DFT results

With r²SCAN, we obtain for Rb3AcNb2O8 (rubidium actinium niobium oxide) [P-3m1] an E_form of -2.79 eV atom⁻¹. With r²SCAN, we obtain for Mn9Fe2N8 (manganese iron nitride) [C2/m] an E_form of -0.47 eV atom⁻¹. Calculations on the Sc-Zr-Co compound Sc2ZrCo3 [P-3m1] with r²SCAN yield an E_form of -0.33 eV atom⁻¹. With r²SCAN, we obtain for the Ba-Ru-Rh-Ga compound Ba2RuRhGa6 [Immm] an E_form of -0.55 eV atom⁻¹. With r2SCAN+rVV10, we obtain for C3H4EuN4O3 [P2_1/c] an E_form of -0.89 eV atom⁻¹. With r²SCAN, we obtain for Sr8Ru3N8 (strontium ruthenium nitride) [C2/m] an E_form of -0.69 eV atom⁻¹. With r2SCAN+rVV10, we obtain for C10H8ClN3O4 [P2_1] an E_form of -0.23 eV atom⁻¹. With r2SCAN+U, we obtain for Li4CuNi3O8 (lithium copper nickel oxide) [C2/m] an E_form of -1.44 eV atom⁻¹. With r²SCAN, we obtain for TiNbAlC (titanium niobium aluminum carbide) [P-6m2] an E_form of -0.72 eV atom⁻¹. Calculations on the V-Cr-Ru-Al compound VCrRuAl [F-43m] with r²SCAN yield an E_form of -0.44 eV atom⁻¹. With r²SCAN, we obtain for CsCO2F [P2_1/m] an E_form of -1.96 eV atom⁻¹. With r2SCAN+rVV10, we obtain for Y2TeS2 [P-3m1] an E_form of -2.16 eV atom⁻¹. With r2SCAN+rVV10, we obtain for C5H5CuN4 [Pca2_1] an E_form of 0.01 eV atom⁻¹. With r²SCAN, we obtain for ZnIn3Ga3Ge2 [P-62m] an E_form of 0.13 eV atom⁻¹. Calculations on NdCuMgSe3 [P21/m] with r²SCAN yield an E_form of -1.45 eV atom⁻¹. With r²SCAN, we obtain for K2PbO3 (potassium lead oxide) [Pnma] an E_form of -1.38 eV atom⁻¹.